GaTi2VO8 (001) in Cmce, against: Si by band alignment (HSE06, as a correction to r2SCAN+rVV10) → ΔE_c vs Si (HSE06) -1.59 eV, HSE06 hole injection barrier from silicon 2.88 eV, minimum band offset relative to silicon (HSE06) -1.59 eV
La4Nd2O9 (0001) in P-3m1, against: Si by band alignment (HSE06, as a correction to r2SCAN) (remark: about 0.4 eV more on a face of like energy; 4f levels left out) → ΔE_c vs Si (HSE06) 3.24 eV
KNaGa2Ti4O12 (001) in P21/m, against: Si by band alignment (HSE06, as a correction to r2SCAN+rVV10) → ΔE_c vs Si (HSE06) 3.28 eV, HSE06 hole injection barrier from silicon 0.42 eV, minimum band offset relative to silicon (HSE06) 0.42 eV